MnNa2O4Si (space group Pc, No. 7) | r²SCAN+U | E(VB) − E(VB−1) in the spin channel of the valence-band maximum 0.00 eV